Calculated properties

Crystal & Space group & System & Functional & Elastic Debye temperature [K] \\
\hline
Ga3Al2N2P3 & Cm & - & SevenNet-0 (machine-learned potential) & 388.4 \\
NiCr₅Nb₆ & Immm, #71 & with the lattice vectors of Nb₆Mo₅Ni & PBEsol & 311.4 \\
Sr5PbSe6 & P-31m & - & PBEsol & 237.6 \\
Y4Ru4Ga & C2/m & - & PBEsol & 266.9 \\
V₄Hf₃N₇ & C2/m, #12 & with the lattice vectors of Hf₃Nb₄N₇ & PBEsol & 514.2 \\
Ir₁₀VNb & C2/m, #12 & - & PBEsol & 453.8 \\
VMoN2 & P-6m2 & - & r2SCAN & 862.5 \\
Cd4Sn2S3Se3 & Cm & - & PBEsol & 253.7 \\
TaYN₂O & P4mm, #99 & pressurized to 10 GPa & HSE06 & 423.6 \\
GaAgPd₄ & Cmmm, #65 & - & HSE06 & 249.0 \\
Al₃B₂As₄Sb & Cm, #8 & - & PET-MAD-S 1.6 (machine-learned potential) & 435.4 \\
Cu₅Pt & P2/m, #10 & - & PBEsol & 341.4 \\
HgSbAs & P3m1, #156 & - & r2SCAN & 124.5 \\
wurtsalt ZrZnN₂ & P3m1, #156 & - & HSE06 & 552.5 \\
CoZr₂Sb & P2₁/m, #11 & - & PBEsol & 343.5 \\
Ca2MgO3 & P-3m1 & - & r2SCAN & 702.6 \\
RhRbSe₂ & R3̄m, #166 & - & PBEsol & 260.5 \\
Cd₂SrBa & R3m, #160 & with the lattice vectors of BaSrZn₂ & PBEsol & 85.55 \\
CuTiHf & Cmmm, #65 & - & r2SCAN & 321.2 \\
CrMo₆Ta & Cmmm, #65 & - & HSE06 & 448.1 \\
Mn5Pt & Cmmm & - & MACE-MPA-0 (machine-learned potential) & 384.0 \\
YbI2 & Pnnm & - & r2SCAN & 134.3 \\
AlGa₂As₃ & Cmc2₁, #36 & Cmc21-ordered, unlike-pair fraction 33% & MACE-MPA-0 (machine-learned potential) & 309.9 \\
In₅N₃As₂ & C2, #5 & - & PET-OMat-S (machine-learned potential) & 292.7 \\
Ba₃SiAlSn₂ & Imm2, #44 & with the lattice vectors of Ba₃GaAlSn₂ & r2SCAN & 213.7 \\
SnIn₂Rh₆Ti₃ & Immm, #71 & - & PBEsol & 384.5 \\
Nb₃TiB₄ & Pmm2, #25 & - & r2SCAN & 805.1 \\
In₃SiCP₂N & Pm, #6 & - & MACE-MPA-0 (machine-learned potential) & 308.5 \\
CuCo₂W & I4/mmm, #139 & - & PBEsol & 442.9 \\
SrIn2S4 & I422 & - & PBEsol & 245.4 \\
CdWN2 & P63/mmc & on the lattice of ZnWN2 & HSE06 & 568.6 \\
La₃MgO & Pmmm, #47 & - & HSE06 & 242.5 \\